{"formula": "PbTiO3", "sg": "Pm-3m", "case": "on the lattice of PbZrO3", "xc": "DFT-LDA", "remark": "doubtful", "orientationally averaged effective hole mass (harmonic average) [m_0]": 1.673}